Simulation summary

r²SCAN gives an O atom (bonded to 2 In and 1 Ga; to 1 In and 2 Ga without the defect; 3.24 Å from the defect) at an O vacancy with two H 3.9 and 4.1 Å away (charge 0; as two H on metals; the missing O was bonded to 3 Ga; the metals nearest to the vacant site are Ga at 2.1 Å, Ga at 2.1 Å, Ga at 2.8 Å, Ga at 2.9 Å and Ga at 2.9 Å) in a-In-Ga-O (cation ratio In:Ga = 1:5) (remark: not checked against measurements; a learned potential made the glass; includes a lasting rearrangement of the glass; with the core hole its sign may differ) an initial-state O 1s core-level shift (CLS) from the mean O binding energy in the defect-free film of -0.10 eV and an O 1s binding energy shift without final-state effects, relative to the same atom in the absence of the defect of 0.28 eV.
r²SCAN predicts that an O atom (bonded to 1 In and 2 Ga; 2.49 Å from the defect) at interstitial H (charge +1; as a hydroxyl; nearest metals Ga at 2.3 Å, Zn at 2.3 Å, Ga at 2.4 Å, Ga at 2.5 Å and In at 2.8 Å) in In-Ga-Zn oxide (amorphous, 1:4:1 metal atomic ratio) (remark: not checked against measurements; a learned potential made the glass; without the cell's charged background, about 0.2 eV higher per unit of positive charge; with the core hole its sign may differ) has an initial-state O 1s core-level shift (CLS) from the mean O binding energy in the defect-free film of -0.07 eV and an O 1s binding energy shift without final-state effects, relative to the same atom in the absence of the defect of 0.24 eV.